## C3HfNbTa in Imm2, neutral Nb vacancy defect, 30-atom simulation cell
r²SCAN results
mean outward displacement of first-shell atoms from the defect site: 0.088 angstrom
largest atomic shift in the host crystal: 0.125 angstrom

## (0001) Ta3Zr2 surface in R-3m, 9.8 Å thick
GGA-PBEsol results
DOS within ~0.2 eV of EF: 1.462 states/eV per atom

## LaO8ScTa2 in I-4
GGA-PBE results
electron effective mass: 3.14 m₀

## demicheleite-(Cl) (BiSCl) in Pnma, P substituting for S, 1 in 8
PBE+D3 results
remark: doubtful: it includes the strain energy of another functional's geometry
ΔE_sub: 2.24 eV

## Ag3Au5 in I4/mmm, neutral Au vacancy defect (next to 4 Ag and 8 Au), 32-atom supercell, Au-rich conditions
GGA-PBEsol results
formation energy E_f: 0.88 eV

## α-AlNaO2 in R-3m
GGA-PBEsol results
cell volume per atom: 9.5 Å³/atom

## Sr3Li in Fm-3m
GGA-PBE results
remark: doubtful: it includes the strain energy of another functional's geometry
ΔH_mix from the Im-3m end members Sr and Li: 75.70 meV per atom

## (11-20) ordered Si0.5Ge0.5 surface in P3m1, H-capped slab of thickness 4.0 Å
RPBE results
remark: doubtful: it includes the strain energy of another functional's geometry
surface energy referenced to the bulk and molecular H2: 0.085 J/m^2

## Cs2Ni3Se4 in Fmmm, neutral Ni-on-Se antisite defect, 36 atoms per supercell, pure elements as reference
GGA-PBE results
formation energy E_f: 3.30 eV

## (11-20) ordered Hg0.5Mg0.5Se0.5Te0.5 surface in R3m, 11.2 Å thick
r²SCAN+D4 results
ionization potential (IP): 5.54 eV

## (1 1 0) CsCl-type CoFe surface, 7.9 Å thick
GGA-PBE results
WF: 4.57 eV

## AlScGaN3 in I4mm, (110) surface, 4.3 Å film
GGA-PBEsol results
average nearest-neighbor distance: 2.031 angstrom
separation of the film's two opposite outermost atomic planes: 2.261 angstrom
shortest interatomic contact: 1.986 angstrom

## Ga3Pt5 in Cmmm
GGA-PBEsol results
DOS within ~0.4 eV of EF: 0.306 states/eV per atom

## TiSnS3Se in Pm
PBE+D3(BJ) results
DOS within ~0.2 eV of EF: 0.234 states/eV per atom

## S2W, 2D sheet
r²SCAN results
E_vac − E_CBM: 4.00 eV

## Co5Fe2 in C2/m
MACE-MPA-0 (machine-learned potential) results
remark: without LO-TO splitting
highest optical phonon frequency at Γ: 228 1/cm

## rhombohedral CoLaO3, Fe-for-Co substitution, site fraction 1/8
GGA-PBEsol results
net spin magnetisation per cell: 10.2 Bohr magnetons
maximum spin magnetic moment on a single atom: 2.939 Bohr magnetons

## (1 1 0) Heusler MnNi2Sn surface, 8.4 Å thick
GGA-PBE results
WF: 4.21 eV

## (1 1 0) ordered Cs0.5K0.5 surface in P4/mmm, 12.2 Å thick
GGA-PBE results
calculated band gap Eg: 0.00 eV

## SrHfSe6, neutral Se vacancy (4-fold site) in a sheet, 32-atom cell
r²SCAN results
remark: doubtful
DOS within ~0.4 eV of EF: 0.307 states/eV per atom

## CdHg2SeTe2 in P3m1, (11-20) surface, 6.9 Å film
r²SCAN+rVV10 results
calculated band gap Eg: 1.24 eV

## ordered Sn0.25Si0.75 in P3m1, Ga-for-Sn substitution, site fraction 1/9
SevenNet-l3i5 (machine-learned potential) results
ΔE_sub: -0.36 eV

## GeO3Si in R-3
HSE06@PBE results
calculated lowest direct band-gap energy E_dir: 4.843 eV

## ZnSn3O4, sheet
HSE06@PBE results
remark: doubtful
E_vac − E_CBM: 2.54 eV